{"compound": "wurtzite BeO", "space_group": "P63mc", "system": "vacancy of O next to interstitial H, charge +1, C3v symmetry, local vibrational mode: the highest of 2, 2-fold degenerate", "method": "r2SCAN", "remark": "the H fills the vacancy; may lie within the host's longitudinal optical band", "fraction of the mode's kinetic energy localized on the defect's H atom": 0.72, "fractional contribution to the mode kinetic energy from a Be neighbour 1.90 Å away from the H of the defect": 0.03, "fractional contribution to the mode kinetic energy from a Be neighbour 1.78 Å away from the H of the defect": 0.02}